First-principles data

We ran r2SCAN meta-GGA on IrPt3B2 [C2/m] and found that its volume-normalised absorption cross-section of a small spherical particle in water over 400–700 nm is 17 μm²/μm³ and its volume-normalised absorption cross-section of a small spherical particle in water over 700–1350 nm is 5.3 μm²/μm³.
When La2TaRh3Ge4 [P-4m2] is calculated with r2SCAN meta-GGA, the volume-normalised absorption cross-section of a small spherical particle in water over 400–700 nm is 17 μm²/μm³ and the volume-normalised absorption cross-section of a small spherical particle in water over 700–1350 nm is 5.7 μm²/μm³.
When CaAg4Au8 [I4/mmm] is calculated with r2SCAN meta-GGA, the volume-normalised absorption cross-section of a small spherical particle in water over 400–700 nm is 32 μm²/μm³ and the volume-normalised absorption cross-section of a small spherical particle in water over 700–1350 nm is 2.6 μm²/μm³.
We ran r2SCAN meta-GGA on Ba2MgAg2 [P4/mbm] and found that its volume-normalised absorption cross-section of a small spherical particle in water over 400–700 nm is 35 μm²/μm³ and its volume-normalised absorption cross-section of a small spherical particle in water over 700–1350 nm is 7.4 μm²/μm³.
We ran r²SCAN+rVV10 on Ta4SiTe4 [Pbam] and found that its volume-normalised absorption cross-section of a small spherical particle in water over 400–700 nm is 11 μm²/μm³ and its volume-normalised absorption cross-section of a small spherical particle in water over 700–1350 nm is 2.8 μm²/μm³.
We ran r2SCAN meta-GGA on CsKBiO3 [C2/c] and found that its volume-normalised absorption cross-section of a small spherical particle in water over 400–700 nm is 2.2 μm²/μm³ and its volume-normalised absorption cross-section of a small spherical particle in water over 700–1350 nm is 2.1 μm²/μm³.
When La6ZnSe5 [C2/m] is calculated with r²SCAN+rVV10, the volume-normalised absorption cross-section of a small spherical particle in water over 400–700 nm is 26 μm²/μm³ and the volume-normalised absorption cross-section of a small spherical particle in water over 700–1350 nm is 13 μm²/μm³.
We ran r2SCAN meta-GGA on CaRhAl [Pnma] and found that its volume-normalised absorption cross-section of a small spherical particle in water over 400–700 nm is 19 μm²/μm³ and its volume-normalised absorption cross-section of a small spherical particle in water over 700–1350 nm is 5.6 μm²/μm³.
We ran r2SCAN meta-GGA on Au4In3Si [Pmm2] and found that its volume-normalised absorption cross-section of a small spherical particle in water over 400–700 nm is 9.2 μm²/μm³ and its volume-normalised absorption cross-section of a small spherical particle in water over 700–1350 nm is 2.2 μm²/μm³.
When Sc3AuZn2 [P4/mmm] is calculated with r2SCAN meta-GGA, the volume-normalised absorption cross-section of a small spherical particle in water over 400–700 nm is 20 μm²/μm³ and the volume-normalised absorption cross-section of a small spherical particle in water over 700–1350 nm is 8.2 μm²/μm³.
When TiIrPdGa [I-4m2] is calculated with r2SCAN meta-GGA, the volume-normalised absorption cross-section of a small spherical particle in water over 400–700 nm is 8.6 μm²/μm³ and the volume-normalised absorption cross-section of a small spherical particle in water over 700–1350 nm is 3.3 μm²/μm³.
We ran r2SCAN meta-GGA on PdRhO3 [Cmmm] and found that its volume-normalised absorption cross-section of a small spherical particle in water over 400–700 nm is 12 μm²/μm³ and its volume-normalised absorption cross-section of a small spherical particle in water over 700–1350 nm is 6.3 μm²/μm³.
We ran r²SCAN+U on BiCu3Cr4O12 [Im-3] and found that its volume-normalised absorption cross-section of a small spherical particle in water over 400–700 nm is 5.8 μm²/μm³ and its volume-normalised absorption cross-section of a small spherical particle in water over 700–1350 nm is 6.2 μm²/μm³.
When Zr4AlN2 [Cmcm] is calculated with r2SCAN meta-GGA, the volume-normalised absorption cross-section of a small spherical particle in water over 400–700 nm is 16 μm²/μm³ and the volume-normalised absorption cross-section of a small spherical particle in water over 700–1350 nm is 5.7 μm²/μm³.
We ran r2SCAN meta-GGA on Ni2ZnGa [P4/mmm] and found that its volume-normalised absorption cross-section of a small spherical particle in water over 400–700 nm is 27 μm²/μm³ and its volume-normalised absorption cross-section of a small spherical particle in water over 700–1350 nm is 7.1 μm²/μm³.
When CdGeBi2 [I-42d] is calculated with r²SCAN+rVV10, the volume-normalised absorption cross-section of a small spherical particle in water over 400–700 nm is 12 μm²/μm³ and the volume-normalised absorption cross-section of a small spherical particle in water over 700–1350 nm is 6.0 μm²/μm³.
When LaMg2AgAu4 [R-3m] is calculated with r2SCAN meta-GGA, the volume-normalised absorption cross-section of a small spherical particle in water over 400–700 nm is 19 μm²/μm³ and the volume-normalised absorption cross-section of a small spherical particle in water over 700–1350 nm is 4.4 μm²/μm³.
We ran r2SCAN meta-GGA on Ca2NiCu [Amm2] and found that its volume-normalised absorption cross-section of a small spherical particle in water over 400–700 nm is 24 μm²/μm³ and its volume-normalised absorption cross-section of a small spherical particle in water over 700–1350 nm is 7.1 μm²/μm³.
When PdPtGe2 [Pmn21] is calculated with r2SCAN meta-GGA, the volume-normalised absorption cross-section of a small spherical particle in water over 400–700 nm is 13 μm²/μm³ and the volume-normalised absorption cross-section of a small spherical particle in water over 700–1350 nm is 5.7 μm²/μm³.
When BaAu6Ge3 [R3] is calculated with r2SCAN meta-GGA, the volume-normalised absorption cross-section of a small spherical particle in water over 400–700 nm is 17 μm²/μm³ and the volume-normalised absorption cross-section of a small spherical particle in water over 700–1350 nm is 5.3 μm²/μm³.
We ran r2SCAN meta-GGA on Hf3CuZn2 [P4/mmm] and found that its volume-normalised absorption cross-section of a small spherical particle in water over 400–700 nm is 15 μm²/μm³ and its volume-normalised absorption cross-section of a small spherical particle in water over 700–1350 nm is 4.8 μm²/μm³.
When VMn4Ga3 [P4/mmm] is calculated with r2SCAN meta-GGA, the volume-normalised absorption cross-section of a small spherical particle in water over 400–700 nm is 14 μm²/μm³ and the volume-normalised absorption cross-section of a small spherical particle in water over 700–1350 nm is 5.1 μm²/μm³.
When Ca2Au [C2/m] is calculated with r2SCAN meta-GGA, the volume-normalised absorption cross-section of a small spherical particle in water over 400–700 nm is 61 μm²/μm³ and the volume-normalised absorption cross-section of a small spherical particle in water over 700–1350 nm is 5.2 μm²/μm³.
We ran r2SCAN meta-GGA on NaHg5 [Cmmm] and found that its volume-normalised absorption cross-section of a small spherical particle in water over 400–700 nm is 13 μm²/μm³ and its volume-normalised absorption cross-section of a small spherical particle in water over 700–1350 nm is 8.5 μm²/μm³.